DFT results

GGA-PBEsol run on CaLa2SnN [No. 123] finished: average DOS within approximately ±0.4 eV of the Fermi level = 0.485 states/eV per atom
r2SCAN+D3(BJ) run on BaHfSb2O8 [C2/m] (remark: doubtful) finished: reciprocal of the direction-averaged inverse hole effective mass = 3.544 m_0